Simulation summary

| Formula | Space group | Functional | Lowest optical phonon frequency at Γ (imaginary shown as negative) [cm^-1] |
|---|---|---|---|
| Ni-Cu-Pd compound Ni$_{10}$CuPd | P-6m2, hexagonal | MACE-MPA-0 (machine-learned potential) | 33.54 |